Comparing methods with experiment: density

NaFeO2 (Pna21). Calculations give 3.38 g/cm³ with HSE, 3.38 g/cm³ with PBE0 and 3.42 g/cm³ with r²SCAN. Experiment gives 3.36 g/cm³ (β, orthorhombic, calculated from X-ray cell).

thiogallate-type Hg2GeSe4. Calculations give 6.64 g/cm³ with GGA-PBE and 6.84 g/cm³ with HSE. In the lab it is 7.223 g/cm³ (low-temperature tetragonal, 298 K, calculated from lattice parameters, X-ray).

monoclinic MoO2. Calculations give 6.53 g/cm³ with GGA-PBEsol, 6.51 g/cm³ with r2SCAN+rVV10 and 6.47 g/cm³ with r2SCANh. In the lab it is 6.4 g/cm³ (283 K), 6.47 g/cm³ (distorted rutile) and 6.44 g/cm³ (monoclinic).

MnAl2O4 spinel (Fd-3m). Calculations give 4.19 g/cm³ with GGA-PBEsol, 4.072 g/cm³ with GGA-PBE and 4.18 g/cm³ with HSE. In the lab it is 4.03 g/cm³ (galaxite).